First-principles data

| Formula | Symmetry | System | Theory | Remark | Result |
|---|---|---|---|---|---|
| amorphous In-Ga-Zn oxide (In:Ga:Zn = 2:1:2) | - | Zn atom (with a share of the trapped electrons; neighbours O at 1.91, 2.03, 2.18 and 2.34 Å; nearest metal Zn at 2.44 Å; 2.59 Å from the defect) at interstitial H (charge -1; as a hydroxyl; nearest metals Zn at 2.6 Å, In at 2.6 Å, In at 2.9 Å, In at 2.9 Å and In at 3.0 Å) | DFT-r2SCAN | a learned potential made the glass; it may ionize in a larger cell; metals trap two of the electrons, and in HSE06 such forms are almost never as stable as charge +1 | excess s-electron population in the atomic sphere over that of the same atom in the absence of the defect 0.06 |
| F-substituted rutile SnO₂(110) (initially bare, 3.1 O/nm² replaced, 2 F per O) | - | reaction O(surface) + 2 HF(g) → 2 F(surface) + H2O(g), in-plane supercell area: 1.29 nm2 | RPA@PBEsol//r²SCAN+rVV10 | not checked against measurements; sensitive to the slab's thickness | average reaction energy from zero to this coverage -1.70 eV |
| CoSi2 | Fm-3m | cleavage through a sheet of Ti on Co sites in the (111) plane, fluorite-type structure, 2.05 Ti per nm² or 1 per 4 primitive cells of the plane, neutral cell, cut between atomic planes 1.53 Å apart, with Si outermost on both sides | r²SCAN+rVV10 on r²SCAN geometries | not checked against measurements | change in relaxed cleavage energy per titanium atom (energy of segregation from the crystal to the cleaved surface, negative means embrittlement) -1.23 eV; relative change in relaxed W_sep vs. the pure crystal -10.5 %; relaxed cleavage energy (sum over both faces) 3.44 J/m^2 |
| triply charged cation [Ni(NH₃)₂(H₂O)₄]³⁺ in water | - | S = 1/2 state in an octahedral environment | B3LYP-D4/C-PCM with no outer waters | - | shortest Ni–NH3 bond length 1.908 Å; longest bond length from Ni to ammonia 1.914 Å; d_min(Ni–OH2) 1.950 Å; maximum Ni–O distance to coordinated water 2.125 Å |